## 4H-zinc(II) sulfide (space group #186)
PBEsol results
energy relative to the R3m (form 1) structure: 0.62 meV/atom